Calculated properties

We ran r²SCAN-D4//PBE0-D3(BJ) on the gas-phase reaction SiMe3(OEt) + H2O → SiMe2(OH)(OEt) + CH4 and found that its 298 K reaction enthalpy is -116.6 kJ mol⁻¹.
We ran r²SCAN-D4//PBE0-D3(BJ) on the gas-phase reaction Si(nPr)Cl3 + HF → SiFCl3 + C3H8 and found that its 298 K reaction enthalpy is -123.8 kJ mol⁻¹.
We ran ωB97M-V//PBE0-D3(BJ) on the gas-phase reaction Si(NEt2)4 + HF → SiF(NEt2)3 + HNEt2 (remark: not checked against measurements) and found that its 298 K reaction enthalpy is -98.1 kJ mol⁻¹, its Gibbs free energy of reaction at 298 K and 1 bar is -121 kJ mol⁻¹, its Gibbs free energy of reaction at 500 K and 1 bar is -134 kJ mol⁻¹ and its Gibbs free energy of reaction at 700 K and 1 bar is -145 kJ mol⁻¹.
When the gas-phase reaction Cu(dmap)2 → Cu(CH3N(CH3)CH2CHO)(dmap) + CH3 (dmap: 1-dimethylamino-2-propoxide) is calculated with optB88-vdW//PBE0-D3(BJ) (remark: not checked against measurements; a species has a lower, rearranged form), the ΔHr(T = 298 K) is 256.8 kJ mol⁻¹.
We ran rev-vdW-DF2//PBE0-D3(BJ) on the gas-phase reaction RuO2 → RuO + O (remark: not checked against measurements; spin-orbit coupling is treated only roughly) and found that its ΔHr(T = 298 K) is 605.3 kJ mol⁻¹.
When the gas-phase reaction P(OEt)3 + NH3 → P(NH2)(OEt)2 + EtOH is calculated with CCSD(T)//PBE0-D3(BJ) (remark: not checked against measurements), the 298 K reaction enthalpy is 41.5 kJ mol⁻¹.
When the gas-phase oxidative addition CoCp(CO) + CH4 → CoH(CH3)Cp(CO) is calculated with ωB97M-V//ωB97X-D3(BJ) (remark: this method missed its lab check on transition metals' reaction enthalpies; a species has a lower, rearranged form; a species is a high-lying singlet, not what would really form), the ΔHr(T = 298 K) is 62.0 kJ mol⁻¹, the reaction Gibbs energy ΔrG at 100 °C and 1 bar is 121.1 kJ mol⁻¹, the reaction Gibbs energy ΔrG at 200 °C and 1 bar is 136.8 kJ mol⁻¹, the reaction Gibbs energy ΔrG at 300 °C and 1 bar is 152.3 kJ mol⁻¹ and the reaction Gibbs energy ΔrG at 400 °C and 1 bar is 167.5 kJ mol⁻¹.
We ran CCSD(T)//PBE0-D3(BJ) on the gas-phase reaction PH2(tBu) → PH3 + Me2C=CH2 (remark: not checked against measurements) and found that its 298 K reaction enthalpy is 83.3 kJ mol⁻¹.
When the gas-phase reaction tmeda → CH3N(CH3)CH2CH2 + N(CH3)2 (tmeda: tetramethylethylenediamine) is calculated with ωB97M-V//PBE0-D3(BJ) (remark: not checked against measurements), the ΔHr(T = 298 K) is 322.9 kJ mol⁻¹.
When the gas-phase reaction NbF5 → NbF4 + F is calculated with PBE0-D3(BJ) (remark: not checked against measurements), the ΔHr(T = 298 K) is 503.9 kJ mol⁻¹ and the reaction entropy ΔS at T = 298 K and p = 1 bar is 151 J/(mol K).
We ran ωB97M(2)//PBE0-D3(BJ) on the gas-phase reaction TeH(NHMe) → TeH2 + HN=CH2 (remark: not checked against measurements) and found that its 298 K reaction enthalpy is 52.1 kJ mol⁻¹.
When the gas-phase reaction Zr(NEtMe)(OMe)3 → Zr(NHMe)(OMe)3 + C2H4 is calculated with CCSD(T)//PBE0-D3(BJ) (remark: not checked against measurements), the 298 K reaction enthalpy is 83.8 kJ mol⁻¹.
When the gas-phase reaction CH2CHCCH → CHCHCCH + H is calculated with rev-vdW-DF2//PBE0-D3(BJ) (remark: not checked against measurements), the ΔHr(T = 298 K) is 468.5 kJ mol⁻¹.
We ran r²SCAN-D4//ωB97X-D3(BJ) on the gas-phase reaction Hf(CH3O)(MeCp)2(CH3) + SiH3NHSiH3 → Hf(N(SiH3)2)(MeCp)2(CH3) + CH3OH (second reactant: a molecular model of an imide bridge; surface modeled: silicon nitride) (remark: not checked against measurements) and found that its ΔHr(T = 298 K) is 49.3 kJ mol⁻¹.
We ran CCSD(T)//PBE0-D3(BJ) on the gas-phase reaction AlH2(OMe) → AlH + MeOH (remark: not checked against measurements) and found that its 298 K reaction enthalpy is 250.0 kJ mol⁻¹.
When the gas-phase reaction GaEtCl2 → GaHCl2 + C2H4 is calculated with ωB97M(2)//PBE0-D3(BJ) (remark: not checked against measurements), the 298 K reaction enthalpy is 127.6 kJ mol⁻¹.